Within evGW0@r²SCAN, Na2H2S in C2/c is found to have a calculated band gap of 6.19 eV.

Within r²SCAN, rhombohedral BaTiO₃ in R3m (+2.25% [112̄0] uniaxial strain, lateral dimensions fixed) is found to have a calculated band gap of 2.92 eV. When unstrained BaTiO3 (tetragonal perovskite) is measured, the band gap is 3.2 eV (approximate value).

Sc₃Ir₂Ga in P4/mmm was studied in HSE, where its calculated band gap equals 0.00 eV.

Within GGA-PBEsol, FePtSi₂ in P4/mmm is found to have a calculated band gap of 0.00 eV.

Within AM05, HgHfF₆ in R3̄ (remark: doubtful: it relaxed to a cell whose proportions differ from the given one's by over 8%) is found to have a calculated band gap of 3.89 eV.

Sr2NiCuSb2 in P-6m2 (-2.4% biaxial strain in the (0001) plane) was studied in HISS+SOC, where its calculated band gap equals 0.00 eV.

Within r²SCANh+SOC, Ag₃NbS₃Se in R3m is found to have a calculated band gap of 2.39 eV.

Co₂AgGa₂ in P3̄m1 was studied in PBEsol+SOC, where its calculated band gap equals 0.00 eV.

Within GGA-PBEsol, Co₄P₄SeS₃ in R3 (+2.4% equibiaxial strain in (101̄0), other strain components zero) is found to have a calculated band gap of 0.91 eV.

Within sX-LDA, Al₃B₄N₇ in R3m (external pressure of 5 GPa) is found to have a calculated band gap of 4.07 eV.

CsK₂InCl₆ in R3 (under biaxial strain of +2% in the (0001) plane) was studied in HSE, where its calculated band gap equals 5.20 eV.

Within HISS, Na2GaF5 in P4/mmm is found to have a calculated band gap of 8.64 eV.

Within HSE, LaIrAl in P6̄2m is found to have a calculated band gap of 0.00 eV.

BaSrRu₄P₄ in Cmmm was studied in HSE, where its calculated band gap equals 0.00 eV.

Within r²SCAN, Hf₂MoTl in Cmmm is found to have a calculated band gap of 0.00 eV.

Within HSE, Ga₂Sb in P6₃/mmc is found to have a calculated band gap of 0.00 eV.

Within HSE, Sr₂CoZnO₂Se₂ in P3m1 (-1.5% [112̄0] uniaxial strain, lateral dimensions fixed) (remark: not the ground state) is found to have a calculated band gap of 2.57 eV.

Li4AgNI2 in Immm was studied in HSE, where its calculated band gap equals 2.47 eV.

In₃B₂As₅ in Imm2 was studied in GW (G₀W₀@HSE06), where its calculated band gap equals 0.71 eV.

Na₂RhO₂F in P3̄m1 was studied in B3LYP, where its calculated band gap equals 3.70 eV.

AlIn₄P₄Sb in P1 was studied in rev-vdW-DF2, where its calculated band gap equals 0.63 eV.

chalcopyrite CuGaSe₂ (+1.6% [100] uniaxial strain, lateral dimensions fixed) was studied in DD-RSH-CAM, where its calculated band gap equals 1.71 eV. In the lab, unstrained CuGaSe2 (chalcopyrite, I-42d) shows a band gap of 1.63 eV (298 K).

Ga2AlBN4 in P-42m was studied in B3PW91, where its calculated band gap equals 4.65 eV.

Within HSE06+D3(BJ), Nb2HgCl6 in C2/m is found to have a calculated band gap of 0.00 eV.

Within r²SCAN, Ca3SnPb2Te6 in C2/m is found to have a calculated band gap of 0.94 eV.

ordered GaP₀.₆₂₅Sb₀.₃₇₅ in Pm was studied in r²SCAN, where its calculated band gap equals 0.20 eV.

PtNiCu₂ in I4̄m2 was studied in HSE, where its calculated band gap equals 0.00 eV.

Within HSE, Cs₃AgTe in P6₃/m (uniaxial strain ε = -0.5% along [0001]) is found to have a calculated band gap of 0.00 eV.

Within GGA-PBEsol, Sc₂Mn₂CoNi₃ in Fmmm (remark: doubtful: it relaxed to a cell whose proportions differ from the given one's by over 8%) is found to have a calculated band gap of 0.00 eV.

Within GGA-PBEsol, RbPCl6 in C2/m is found to have a calculated band gap of 1.67 eV.

Within WC, NaScBi₂O₆ in R3 (under biaxial strain of +1.5% in the (0001) plane) is found to have a calculated band gap of 0.71 eV.

Within HSE, stannite Cu2HgGeS4 in I-42m (+1% biaxial strain in the (110) plane, other dimensions held) is found to have a calculated band gap of 1.14 eV. Experimentally, unstrained Cu2HgGeS4 (high-temperature orthorhombic, Pmn21) has a band gap of 1.6 eV.